| Compound | Space group | Functional | Remark | Energy of mixing from Sr2HfTiO6 and Pb2HfTiO6 in the P4/mmm structure [meV/atom] |
|---|---|---|---|---|
| SrPbHfTiO6 | Pmmm | r2SCAN meta-GGA | doubtful: it includes the strain energy of another functional's geometry | -0.565 |